Calculated properties

orthorhombic Zr₃Al₂Si(010) surface (Cmcm) by RPBE => ΔE_S (RPBE) -2.57 eV